Calculated properties

smithsonite (zinc(II) carbonate) (R-3c), neutral Va_Zn, 40-atom supercell
functional: PBEsol
average displacement of first-nearest-neighbor atoms away from the defect site: 0.134 Å
maximum host-atom displacement Δr_max: 0.178 Å

Zn3S2Se (Cm), neutral Va_S (site 4 of 4), 36-atom supercell
functional: PBEsol
average displacement of first-nearest-neighbor atoms away from the defect site: -0.234 Å
maximum host-atom displacement Δr_max: 0.562 Å

Ga4Se3S (P3m1), neutral Ga_S, 32-atom supercell
functional: PBE+D3(BJ)
average displacement of first-nearest-neighbor atoms away from the defect site: 0.049 Å
maximum host-atom displacement Δr_max: 0.121 Å

Pb2AlNbO6 (P4/mmm), neutral Va_O (next to 2 Nb), 40-atom supercell
functional: LDA
average displacement of first-nearest-neighbor atoms away from the defect site: 0.032 Å
maximum host-atom displacement Δr_max: 0.092 Å

Si3GeO8 (Cmmm), neutral O vacancy (site 2 of 3), 24-atom cell
functional: r2SCAN
average displacement of first-nearest-neighbor atoms away from the defect site: -0.167 Å
maximum host-atom displacement Δr_max: 0.660 Å

Sn2S2SeTe (P3m1), neutral Va_Te, 24-atom supercell
functional: PBE+D3(BJ)
average displacement of first-nearest-neighbor atoms away from the defect site: -0.100 Å
maximum host-atom displacement Δr_max: 0.371 Å

MgGeO3 (C2/m), neutral Ge-on-Mg antisite, 30-atom cell
functional: PBE
average displacement of first-nearest-neighbor atoms away from the defect site: 0.131 Å
maximum host-atom displacement Δr_max: 0.223 Å

Nb2CO2Se (P2_1), neutral Va_Nb (next to 2 C and 2 O), 24-atom supercell
functional: PBEsol
average displacement of first-nearest-neighbor atoms away from the defect site: 0.257 Å
maximum host-atom displacement Δr_max: 0.811 Å

GaAl5 (C2/m), neutral Al_Ga, 36-atom supercell
functional: PBEsol
average displacement of first-nearest-neighbor atoms away from the defect site: -0.010 Å
maximum host-atom displacement Δr_max: 0.024 Å

Sn3GeO8 (Cmmm), neutral O vacancy (site 1 of 3), 24-atom cell
functional: PBE
average displacement of first-nearest-neighbor atoms away from the defect site: -0.002 Å
maximum host-atom displacement Δr_max: 0.416 Å

ScAl3N4 (Pmm2), neutral Va_N (next to 3 Al and 1 Sc), 32-atom supercell
functional: PBE
average displacement of first-nearest-neighbor atoms away from the defect site: -0.001 Å
maximum host-atom displacement Δr_max: 0.105 Å

LaYNb2O8 (C2), neutral O vacancy (site 1 of 4), 24-atom cell
functional: r2SCAN
average displacement of first-nearest-neighbor atoms away from the defect site: 0.014 Å
maximum host-atom displacement Δr_max: 0.175 Å